Simulation summary

Calculations on CrCa2N3 (P-1) with DFT (r2SCAN) yield a formation energy per atom of -1.16 eV/atom.

Calculations on V2MoO6 (P-31m) with vdW-DF2 yield a formation energy per atom of -2.55 eV/atom.